Simulation summary

At the DD-PBE0 on HSE06 geometries level, silver on the hafnium site (AgHf) in HfZrO4 (space group No. 7) (polar orthorhombic phase, Hf and Zr in alternate (001) planes, charge +1, spin 1, about C1 symmetry, nucleus: Zr with 7 O at 2.02 to 2.26 Å, 4.37 Å from the atom with the most spin) (remark: not checked against measurements; a lower, rearranged state exists) shows a ⁹¹Zr quadrupole coupling constant CQ of -36.8 MHz.